Computed values

Q: What does r2SCAN+D4 give for monoclinic Al2 Cl2 S1 Se1 in Pm, #6 (+1.2% [010] uniaxial strain) (remark: doubtful)?
A: The hole conductivity effective mass (directional harmonic mean) is 1.531 m_e.